cubic RuS2(100)/cubic Si(100) junction | r²SCAN+rVV10 | interfacial work of separation 1.75 J m⁻² | shortest interatomic distance across the interface 2.40 Å | interfacial dipole energy -0.0891 eV
Aurivillius-phase SrBi2Nb2O9 in Cmc21 | r²SCAN | E_f -2.5 eV/atom
Ge/Hg0.3125Cd0.0625Mg0.625S heterojunction, coherently strained to (110)-oriented Ge | HSE06+SOC | VBO (Ge relative to Hg0.3125Cd0.0625Mg0.625S) 2.21 eV | computed band gap Eg of Ge 0.716 eV | computed band gap Eg of Hg0.3125Cd0.0625Mg0.625S 2.53 eV
bilayer with WSeS on top of W0.5Mo0.5Se2 | r²SCAN+rVV10 | interlayer adhesion energy 17.5 meV/Å^2 | interfacial distance 3.47 Å | interface dipole potential step 0.0277 eV
monoclinic NbAs2(10-1)/hexagonal BaAgP(10-10) junction | r²SCAN+rVV10 | shortest interatomic distance across the interface 2.43 Å | interfacial dipole energy 1.31 eV
SnS on PdSe2 | r²SCAN+rVV10 | interlayer adhesion energy 18.9 meV/Å^2 | interfacial distance 3.14 Å | interface dipole potential step -0.196 eV
In0.125Al0.5625Ga0.3125N/Al0.5625Ga0.4375N on In0.125Ga0.875N(0001) | HSE06+SOC | CBO (Al0.5625Ga0.4375N relative to In0.125Al0.5625Ga0.3125N) 0.389 eV | computed band gap Eg of In0.125Al0.5625Ga0.3125N 3.61 eV | computed band gap Eg of Al0.5625Ga0.4375N 3.96 eV
tetragonal CsN3(110)/monoclinic VS4(11-1) stack | r²SCAN+rVV10 with HSE06 band edges | VBO (CsN3 relative to VS4) 0.580 eV | CBO (CsN3 relative to VS4) 4.42 eV
bilayer with HfNCl on top of PtTeS | r²SCAN+rVV10 with HSE06 band edges (remark: this method failed a lab check: barrier for holes) | VBO (PtTeS relative to HfNCl) 0.949 eV
a-BaO on top of 4H-SiC | r²SCAN (remark: a learned potential made the glass) | density of the dielectric 5.06 g/cm^3 | optical permittivity of the dielectric 3.62
tetragonal CrO2(110)/rhombohedral B6As(10-11) junction | r²SCAN+rVV10 | shortest interatomic distance across the interface 1.41 Å | interfacial dipole energy 0.372 eV
TaN(11-20) (P-6m2)/ferroelectric orthorhombic ZrO2(210) junction | r²SCAN+rVV10 | shortest interatomic distance across the interface 1.96 Å | interfacial dipole energy 1.52 eV
tetragonal AgYTe2(001)/SiO2(001) (P41212) stack | r²SCAN+rVV10 with HSE06 band edges | VBO (AgYTe2 relative to SiO2) 4.01 eV | CBO (AgYTe2 relative to SiO2) -2.10 eV
Ni2ZrGe in P21/c | r²SCAN | ρ 8.19 g/cm^3 | formation energy ΔEcp relative to the most competing phases 69 meV atom⁻¹ | cohesion energy 5.32 eV/atom | density of states at the Fermi level 0.41 per eV per atom
MAX-phase Ti2GaN | r²SCAN | E_f -1.3 eV/atom
hcp Lu(0001)/rhombohedral Ba3Nb2O8(0001) junction | r²SCAN+rVV10 | shortest interatomic distance across the interface 2.15 Å | interfacial dipole energy 2.88 eV
GaAs/Ga0.6875In0.3125As heterojunction, coherently strained to (001)-oriented Ga0.6875In0.3125As | HSE06+SOC | CBO (Ga0.6875In0.3125As relative to GaAs) -0.236 eV | VBO (GaAs relative to Ga0.6875In0.3125As) 0.0753 eV | computed band gap Eg of GaAs 0.954 eV | computed band gap Eg of Ga0.6875In0.3125As 0.793 eV
WSeTe on ZrSe2 | r²SCAN+rVV10 with HSE06 band edges (remark: unreliable, as it has next to no gap) | CBO (WSeTe relative to ZrSe2) 1.38 eV
γ-Y2Si2O7 in P21/c | r²SCAN | ε_elec from r2SCAN 3.09
orthorhombic Ge2ON2(110)/hexagonal WS2(0001) stack | r²SCAN+rVV10 with HSE06 band edges | VBO (Ge2ON2 relative to WS2) -1.90 eV | CBO (Ge2ON2 relative to WS2) 1.05 eV
Ru(0001) on BeO(10−10) | r²SCAN+rVV10 | film–substrate separation 2.37 Å
I4/mcm KN3(100) on Fd-3m Ge(111) | r²SCAN+rVV10 | interfacial work of separation 0.507 J m⁻² | shortest interatomic distance across the interface 2.17 Å | interfacial dipole energy -2.15 eV
orthorhombic NdRhO3(100)/perovskite GdScO3(100) junction | r²SCAN+rVV10 | interfacial work of separation 3.55 J m⁻² | shortest interatomic distance across the interface 2.07 Å | interfacial dipole energy -0.0618 eV
GaP(001)/Sb interface | r²SCAN with HSE06 band edges (remark: this method failed a lab check: a barrier's change between two contacts on one III–V crystal; this method failed a lab check: a barrier's change between two nitrides or other such compounds on Si or Ge) | Ec − EF at the interface 1.35 eV | EF − Ev at the interface 0.887 eV
fcc Rh(100)/tetragonal BaZrN2(001) interface | r²SCAN+rVV10 with HSE06 band edges (remark: this method failed a lab check: a barrier's change between two metals on one substrate) | Ec − EF at the interface 0.906 eV | EF − Ev at the interface 1.08 eV
Fm-3m Ir2P(111) on R-3m NaHF2(01-12) | r²SCAN+rVV10 (remark: this method failed a lab check: work of separation) | interfacial work of separation 0.345 J m⁻²
I41md NbAs(103) on Immm LiC(101) | r²SCAN+rVV10 | shortest interatomic distance across the interface 2.22 Å | interfacial dipole energy 1.30 eV
Pm-3m PrCd(110) on I4/mmm K2MgH4(001) | r²SCAN+rVV10 (remark: this method failed a lab check: work of separation) | interfacial work of separation 0.428 J m⁻²
tetragonal Ba2OTe(001)/cubic Ca3BiN(100) junction | r²SCAN+rVV10 | interfacial work of separation 0.628 J m⁻² | shortest interatomic distance across the interface 2.66 Å | interfacial dipole energy -0.386 eV
Im-3m Na(100) on Fm-3m LuS(100) | r²SCAN+rVV10 | interfacial work of separation 0.477 J m⁻² | shortest interatomic distance across the interface 2.81 Å | work function of Na minus that of LuS 0.291 eV
hexagonal CdSe(10-10)/rhombohedral UO2F2(0001) stack | r²SCAN+rVV10 with HSE06 band edges | VBO (CdSe relative to UO2F2) 3.20 eV | CBO (CdSe relative to UO2F2) 0.347 eV
Fm-3m LaMg3(111) on R-3c AlF3(0001) | r²SCAN+rVV10 | shortest interatomic distance across the interface 1.96 Å | interfacial dipole energy -2.46 eV